compound & space group & functional & volume [Å³ per atom] \\
\hline
HfIr & P4/mmm & r2SCAN-L & 17.4 \\